rhombohedral HfMg<sub>2</sub>O<sub>6</sub>Ti (R3, no. 146) by LAK -> formation energy -3.4 eV/atom
GdGaO3 (R3c) by SevenNet-0 (machine-learned potential) -> formation energy -2.7 eV/atom
orthorhombic GeN<sub>4</sub>Si<sub>2</sub> (Imma, no. 74), (001)-plane biaxial strain: -2.4% by GFN1-xTB (tight binding) -> volume 9 Å³/atom
tetragonal InPd<sub>2</sub>Sn (P4/mmm, no. 123) by DFT-PBEsol (remark: doubtful) -> density of states within about 0.2 eV of the Fermi level 0.320 states/eV per atom
orthorhombic MoTa (Cmmm, no. 65), (001)-plane biaxial strain: -0.8% by DFT-PBE -> density of states within about 0.2 eV of the Fermi level 0.714 states/eV per atom, mean Fermi velocity 6.586 10⁵ m/s, energy relative to the unstrained cell 2.010 meV/atom, mean in-plane stress, positive in tension -2.472 GPa
monoclinic O<sub>5</sub>SbTa (Pm, no. 6) by AM05 -> calculated band gap 1.2 eV
HgGeS2, sheet by DFT-PBEsol -> mean distance to the nearest neighbour 2.476 Å, height between the outermost atoms 4.526 Å, lattice constant a 3.974 Å, mean distance from the S site to its 3 nearest neighbours 2.476 Å
hexagonal CrIn<sub>2</sub>O<sub>6</sub>Ti (P-6m2, no. 187) by DFT (LDA) -> magnetic moment 0.3 μB/atom